DFT results

Co3Ag [P-6m2] | EAM (force field) | lowest zone-center optical phonon frequency (negative if imaginary): 70.25 cm⁻¹
Cd3MgSe2Te2 [P3m1] | SevenNet-l3i5+D3(BJ) (machine-learned potential) | lowest zone-center optical phonon frequency (negative if imaginary): 22.78 cm⁻¹